DFT results

r2SCAN meta-GGA run on diffusion of the Si vacancy in bulk C11b WSi2 (remark: not checked against measurements) finished: migration barrier = 0.68 eV